DFT results

crystal	space group	case	method	remark	ΔE_sub [eV]
triclinic TaMo3S4Se4	#1	P(Se) defect (site 3 of 4), 1/8 substitution	PET-OMat-S (machine-learned potential)	doubtful: it includes the strain energy of another functional's geometry	1.14
tetragonal AgHg2InTe4	#121	Al(Hg) defect, 1/8 substitution	DFT (r2SCAN)	doubtful	-0.33
trigonal Pt2Al3	#164	Ti(Pt) defect, 1/18 substitution	optB88-vdW	doubtful: it includes the strain energy of another functional's geometry	3.61
orthorhombic PbZrO3 (lead zirconium oxide)	#55	Ga(Pb) defect (8-fold site), 1/8 substitution	DFT (LDA)	doubtful: it includes the strain energy of another functional's geometry	0.84